Simulation summary

Compound  Symmetry  Theory  Remark  Result
Ti5Se8  C2/m, no. 12  HSE06  -  computed bandgap energy 0.37 eV
Ba3SnBr2  Immm, no. 71  r2SCAN+rVV10  -  Ba-5d N(E_F) per eV per Ba atom 0.16; Sn-5s N(E_F) per eV per Sn atom 0.001; Sn-5p N(E_F) per eV per Sn atom 0.31; Br-4p N(E_F) per eV per Br atom 0.004
NbFe3  P63/mmc, no. 194  r²SCAN  -  N(E_F) 0.98 per eV per atom
Dy2W3O12  C2/c, no. 15  r²SCAN  4f levels left out  ∂E_g/∂p 11.5 meV/GPa; computed volume deformation potential of the band gap a_V -0.94 eV; computed dE_g^dir/d ln V -0.89 eV; bulk modulus under hydrostatic loading 81.8 GPa
Hf2Cu2Zn15  R-3m, no. 166  r²SCAN  -  copper electric field gradient (V_zz) -2.24 ×10²¹ V/m²; η_Q(Cu) 0.00; Cu quadrupolar coupling constant C_Q (absolute value) 11.9 MHz; highest Cu NQR frequency 5.95 MHz
ZnTi2O2(PO4)2  Fdd2  r2SCAN shifted to the HSE06 gap  -  refractive index along the a axis at 589 nm 1.99; index of refraction along b at a wavelength of 589 nm 1.86; real part of the refractive index for E ∥ c at 589 nm 1.96
CoPdCl4  C2/c, no. 15  r2SCAN+U+rVV10  -  electron effective mass parallel to the layers 1.6 mₑ; m*_DOS (electrons) 4.3 mₑ; N_C (300 K) 2.2e+20 cm⁻³; energy offset of the next same-spin conduction band 0.03 eV; valence-band hole effective mass 9.5 mₑ; hole effective mass parallel to the layers 6.8 mₑ
RbHg2TcBr8  P-1  r2SCAN+rVV10  -  electron m* (∥ a) 1.8 mₑ; electron effective mass m_e* at 8° from c 9.5 mₑ
FeRh2Cu2  R-3m  r²SCAN  -  real permittivity ε′ at 633 nm -2.0; ε_2 at 633 nm 28
CrMnGa  I4mm, no. 107  r²SCAN  -  position of the reflectivity dip 440 nm; reflectance at the dip minimum 45 %
Y2CrO6  I-42m, no. 121  r²SCAN  -  K_0 133 GPa
Cs2La6N2Te7  C2/m, no. 12  r2SCAN+rVV10  -  E_above_hull 39 meV per atom; E_coh 4.99 eV per atom; mass per unit volume 5.29 g/cc; formation enthalpy with spin-orbit coupling -1.805 eV per atom
KGdMnSe3  Cmcm, no. 63  r2SCAN+rVV10  -  VB1–VB2 splitting in the spin channel of the VBM 0.00 eV
LaTl5Po4  C2/m, no. 12  r2SCAN+rVV10  -  lanthanum electric field gradient (V_zz) 2.79 ×10²¹ V/m²; η_Q(La) 0.56; La quadrupolar coupling constant C_Q (absolute value) 13.9 MHz; highest La NQR frequency 2.88 MHz
Ba7Br2Cl12  P-6  r2SCAN+rVV10  -  atomic volume 30.1 A^3/atom
Na4CrO4  P-1, no. 2  r2SCAN+U  -  site-projected magnetic moment of Cr 1.51 μB